Calculated properties

the elementary step SiCl3* + * → SiCl2* + Cl* on Ru(0001) was studied in harmonic transition-state theory on RPBE//rev-vdW-DF2, where its log10 of the forward rate constant in s⁻¹ at 200 °C equals 10.7, its log10 of the forward rate constant in s⁻¹ at 300 °C equals 11.1, its log10 of the forward rate constant in s⁻¹ at 400 °C equals 11.4 and its log10 of the site-normalized backward rate constant in s⁻¹ at unit coverages, 300 °C equals 4.4. Within harmonic transition-state theory on optB88-vdW//rev-vdW-DF2, the elementary step SiH2Cl2* + * → SiH2Cl* + Cl* on Mo(321) (remark: the same calculation in rev-vdW-DF2 missed its lab check on barriers; it probably has a faster way to split; the saddle is mainly another motion than the bond's breaking; further bonds break past the saddle) is found to have a log10 of the forward rate constant in s⁻¹ at 200 °C of 12.2, a log10 of the forward rate constant in s⁻¹ at 300 °C of 12.3, a log10 of the forward rate constant in s⁻¹ at 400 °C of 12.4, a log10 of the site-normalized backward rate constant in s⁻¹ at unit coverages, 300 °C of -16.1 and a log10 of the reaction probability per gas-surface collision at 300 °C of 0.0. the decomposition of adsorbed BH2N(C(CH3)(NCH3))(CH3) to adsorbed BHN(C(CH3)(NCH3))(CH3) and adsorbed H over Rh(111) was studied in harmonic transition-state theory on optB88-vdW//rev-vdW-DF2 (remark: the same calculation in rev-vdW-DF2 missed its lab check on barriers), where its log10 of the forward rate constant in s⁻¹ at 200 °C equals 13.0, its log10 of the forward rate constant in s⁻¹ at 300 °C equals 13.1, its log10 of the forward rate constant in s⁻¹ at 400 °C equals 13.1, its log10 of the site-normalized backward rate constant in s⁻¹ at unit coverages, 300 °C equals 12.1 and its log10 of the reaction probability per gas-surface collision at 300 °C equals 0.0. the reaction cyclo[CCH(O)CHCH2CHCH]* + O* → cyclo[CCH(O)CHCHCHCH]* + OH* on Ir(211) was studied in harmonic transition-state theory on r2SCAN+rVV10//rev-vdW-DF2 (remark: the same calculation in rev-vdW-DF2 missed its lab check on barriers), where its log₁₀(k1/s⁻¹), forward step, per site with θ = 1 for each adsorbed reactant, T = 200 °C equals -0.7, its log₁₀(k1/s⁻¹), forward step, per site with θ = 1 for each adsorbed reactant, T = 300 °C equals 1.8, its log₁₀(k1/s⁻¹), forward step, per site with θ = 1 for each adsorbed reactant, T = 400 °C equals 3.5 and its log10 of the site-normalized backward rate constant in s⁻¹ at unit coverages, 300 °C equals 0.4.